We ran r2SCAN on an O vacancy with one H 2.3 Å away (charge 0; as H on metal; the missing O was bonded to 1 In and 2 Ga; the metals nearest to the vacant site are Ga at 1.7 Å, Ga at 2.0 Å, In at 2.2 Å, Zn at 3.1 Å and Ga at 3.2 Å) in amorphous In-Ga-Zn oxide (In:Ga:Zn = 1:4:1) (remark: not checked against measurements; a learned potential made the glass; this form is never the stable one in HSE06) and found that its second-moment width √M_2 of the full In, Ga and H ESR hyperfine envelope is 122.8 mT, its RMS field spread σ_B of the whole In, Ga and H EPR hyperfine pattern about its center of gravity (largest single-nucleus contribution excluded) is 23.5 mT and its PR_spin (fraction of cell, ≈170 atoms) is 0.026. When an O vacancy with one H 3.7 Å away (charge 0; as H on metal; the missing O was bonded to 3 Ga; the metals nearest to the vacant site are Ga at 1.8 Å, Ga at 1.9 Å, In at 2.7 Å, Ga at 2.9 Å and Ga at 3.8 Å) in amorphous In-Ga-O with In:Ga = 1:2 is calculated with HSE06 on r²SCAN geometries (remark: not checked against measurements; a learned potential made the glass; this form is never the stable one in HSE06), the second-moment width √M_2 of the full In, Ga and H ESR hyperfine envelope is 108.4 mT, the RMS field spread σ_B of the whole In, Ga and H EPR hyperfine pattern about its center of gravity (largest single-nucleus contribution excluded) is 17.1 mT and the PR_spin (fraction of cell, ≈180 atoms) is 0.029. When an O vacancy holding one H (charge 0; as H on metal; the missing O was bonded to 1 In, 1 Ga and 2 Zn; nearest metals In at 1.6 Å, Zn at 2.3 Å, Zn at 2.4 Å, Ga at 2.4 Å and Ga at 3.5 Å) in a-InGaZnO (In:Ga:Zn = 1:1:2) is calculated with r2SCAN (remark: not checked against measurements; a learned potential made the glass; this form is never the stable one in HSE06), the second-moment width √M_2 of the full In, Ga and H ESR hyperfine envelope is 388.9 mT, the RMS field spread σ_B of the whole In, Ga and H EPR hyperfine pattern about its center of gravity (largest single-nucleus contribution excluded) is 6.9 mT and the PR_spin (fraction of cell, ≈160 atoms) is 0.050. When an O vacancy with one H 4.2 Å away (charge 0; as H on metal; the missing O was bonded to 2 In and 1 Ga; the metals nearest to the vacant site are Ga at 1.9 Å, Zn at 1.9 Å, Zn at 2.3 Å, In at 3.1 Å and Ga at 3.8 Å) in a-InGaZnO (In:Ga:Zn = 1:3:2) is calculated with r2SCAN (remark: not checked against measurements; a learned potential made the glass; this form is never the stable one in HSE06), the second-moment width √M_2 of the full In, Ga and H ESR hyperfine envelope is 26.5 mT, the RMS field spread σ_B of the whole In, Ga and H EPR hyperfine pattern about its center of gravity (largest single-nucleus contribution excluded) is 10.7 mT and the PR_spin (fraction of cell, ≈170 atoms) is 0.050. When an O vacancy with one H 2.6 Å away (charge 0; as H on metal; the missing O was bonded to 3 In; the metals nearest to the vacant site are In at 2.0 Å, In at 2.1 Å, In at 2.3 Å, Zn at 3.3 Å and Zn at 3.3 Å) in amorphous In-Zn-O with In:Zn = 5:1 is calculated with LAK on r²SCAN geometries (remark: not checked against measurements; a learned potential made the glass; it may ionize in a larger cell; this form is never the stable one in HSE06), the second-moment width √M_2 of the full In, Ga and H ESR hyperfine envelope is 367.1 mT, the RMS field spread σ_B of the whole In, Ga and H EPR hyperfine pattern about its center of gravity (largest single-nucleus contribution excluded) is 36.8 mT and the PR_spin (fraction of cell, ≈170 atoms) is 0.044. When an O vacancy with one H 2.4 Å away (charge 0; as H on metal; the missing O was bonded to 1 Ga and 3 Zn; the metals nearest to the vacant site are Ga at 1.7 Å, Zn at 2.1 Å, Zn at 2.1 Å, Zn at 2.5 Å and Ga at 3.2 Å) in amorphous Ga-Zn-O with Ga:Zn = 1:5 is calculated with r2SCAN (remark: not checked against measurements; a learned potential made the glass; this form is never the stable one in HSE06), the second-moment width √M_2 of the full In, Ga and H ESR hyperfine envelope is 86.4 mT, the RMS field spread σ_B of the whole In, Ga and H EPR hyperfine pattern about its center of gravity (largest single-nucleus contribution excluded) is 1.2 mT and the PR_spin (fraction of cell, ≈150 atoms) is 0.039. We ran LAK on r²SCAN geometries on an O vacancy holding one H (charge 0; with one electron trapped on metals) in amorphous Ga2O3 (remark: not checked against measurements; a learned potential made the glass; such forms are almost never the stable ones; some sites may ionize in a larger cell) and found that its SD of the complete ESR hyperfine pattern from In, Ga and H (33-site average) is 125.4 mT, its square root of the second central moment of the full In, Ga and H EPR hyperfine pattern, minimum over 33 sites is 40.8 mT, its rms width of the whole ESR spectrum from In, Ga and H hyperfine splittings (largest of 33 sites) is 207.8 mT and its spread in overall ESR rms width from combined In, Ga and H hfs (1σ over 33 sites) is 45.8 mT. We ran LAK on r²SCAN geometries on an O vacancy holding one H (charge 0; as H on metal; the missing O was bonded to 1 In, 1 Ga and 2 Zn; nearest metals Zn at 1.9 Å, Ga at 1.9 Å, Zn at 2.4 Å, In at 2.4 Å and Ga at 2.6 Å) in amorphous In-Ga-Zn oxide (In:Ga:Zn = 3:2:1) (remark: not checked against measurements; a learned potential made the glass; this form is never the stable one in HSE06) and found that its second-moment width √M_2 of the full In, Ga and H ESR hyperfine envelope is 78.4 mT, its RMS field spread σ_B of the whole In, Ga and H EPR hyperfine pattern about its center of gravity (largest single-nucleus contribution excluded) is 5.5 mT and its PR_spin (fraction of cell, ≈170 atoms) is 0.038. We ran LAK on r²SCAN geometries on an O vacancy holding one H (charge 0; with one electron trapped on metals) in low-density amorphous InGaZnO4 (4.75 g/cm³) (remark: not checked against measurements; a learned potential made the glass; such forms are almost never the stable ones; some sites may ionize in a larger cell; some sites have a separate and much higher structure than the next lower charge's) and found that its SD of the complete ESR hyperfine pattern from In, Ga and H (25-site average) is 466.3 mT, its square root of the second central moment of the full In, Ga and H EPR hyperfine pattern, minimum over 25 sites is 10.3 mT, its rms width of the whole ESR spectrum from In, Ga and H hyperfine splittings (largest of 25 sites) is 813.0 mT and its spread in overall ESR rms width from combined In, Ga and H hfs (1σ over 25 sites) is 276.7 mT. When an O vacancy holding one H (charge 0; as H on metal; the missing O was bonded to 1 In and 2 Ga; nearest metals Ga at 1.8 Å, Ga at 2.0 Å, In at 2.5 Å, In at 2.6 Å and Ga at 3.5 Å) in a-InGaZnO (In:Ga:Zn = 2:3:1) is calculated with LAK on r²SCAN geometries (remark: not checked against measurements; a learned potential made the glass; it may ionize in a larger cell; this form is never the stable one in HSE06), the second-moment width √M_2 of the full In, Ga and H ESR hyperfine envelope is 570.0 mT, the RMS field spread σ_B of the whole In, Ga and H EPR hyperfine pattern about its center of gravity (largest single-nucleus contribution excluded) is 47.5 mT and the PR_spin (fraction of cell, ≈170 atoms) is 0.044. When an O vacancy with one H 2.3 Å away (charge 0; as H on metal; the missing O was bonded to 1 Ga and 2 Zn; the metals nearest to the vacant site are Ga at 1.7 Å, Zn at 1.8 Å, Zn at 2.2 Å, Zn at 2.6 Å and Ga at 3.2 Å) in a-InGaZnO (In:Ga:Zn = 1:3:6) is calculated with HSE06 on r²SCAN geometries (remark: not checked against measurements; a learned potential made the glass; this form is never the stable one in HSE06), the second-moment width √M_2 of the full In, Ga and H ESR hyperfine envelope is 94.1 mT, the RMS field spread σ_B of the whole In, Ga and H EPR hyperfine pattern about its center of gravity (largest single-nucleus contribution excluded) is 10.4 mT and the PR_spin (fraction of cell, ≈150 atoms) is 0.038. When an O vacancy with one H 2.7 Å away (charge 0; as H on metal; the missing O was bonded to 3 In; the metals nearest to the vacant site are In at 1.7 Å, Zn at 2.4 Å, In at 2.5 Å, Zn at 2.5 Å and Zn at 3.2 Å) in amorphous In-Zn-O with In:Zn = 2:1 is calculated with LAK on r²SCAN geometries (remark: not checked against measurements; a learned potential made the glass; the structure isn't a minimum in HSE06; it may ionize in a larger cell; this form is never the stable one in HSE06), the second-moment width √M_2 of the full In, Ga and H ESR hyperfine envelope is 368.5 mT, the RMS field spread σ_B of the whole In, Ga and H EPR hyperfine pattern about its center of gravity (largest single-nucleus contribution excluded) is 18.0 mT and the PR_spin (fraction of cell, ≈170 atoms) is 0.038. We ran HSE06 on r²SCAN geometries on an O vacancy holding one H (charge 0; as H on metal; the missing O was bonded to 2 Ga and 1 Zn; nearest metals Ga at 1.6 Å, Zn at 1.8 Å, Ga at 3.0 Å, Zn at 3.3 Å and Ga at 3.4 Å) in amorphous Ga-Zn-O with Ga:Zn = 2:1 (remark: not checked against measurements; a learned potential made the glass; this form is never the stable one in HSE06) and found that its second-moment width √M_2 of the full In, Ga and H ESR hyperfine envelope is 66.4 mT, its RMS field spread σ_B of the whole In, Ga and H EPR hyperfine pattern about its center of gravity (largest single-nucleus contribution excluded) is 33.4 mT and its PR_spin (fraction of cell, ≈170 atoms) is 0.041. When an O vacancy (charge +1) in a-InGaZnO (In:Ga:Zn = 5:1:6) is calculated with LAK on r²SCAN geometries (remark: not checked against measurements; a learned potential made the glass; such forms are almost never the stable ones; most sites may ionize in a larger cell; some sites aren't minima in HSE06; some sites have a separate and much higher structure than the next lower charge's), the SD of the complete ESR hyperfine pattern from In, Ga and H (20-site average) is 188.4 mT, the square root of the second central moment of the full In, Ga and H EPR hyperfine pattern, minimum over 20 sites is 13.0 mT, the rms width of the whole ESR spectrum from In, Ga and H hyperfine splittings (largest of 20 sites) is 487.6 mT and the spread in overall ESR rms width from combined In, Ga and H hfs (1σ over 20 sites) is 142.0 mT. When an O vacancy holding one H (charge 0; as H on metal; the missing O was bonded to 1 In and 2 Zn; nearest metals Zn at 1.6 Å, In at 2.1 Å, Zn at 2.3 Å, In at 2.9 Å and Zn at 3.4 Å) in amorphous In-Zn-O with In:Zn = 1:1 is calculated with r2SCAN (remark: not checked against measurements; a learned potential made the glass; this form is never the stable one in HSE06), the second-moment width √M_2 of the full In, Ga and H ESR hyperfine envelope is 280.6 mT, the RMS field spread σ_B of the whole In, Ga and H EPR hyperfine pattern about its center of gravity (largest single-nucleus contribution excluded) is 23.3 mT and the PR_spin (fraction of cell, ≈160 atoms) is 0.053.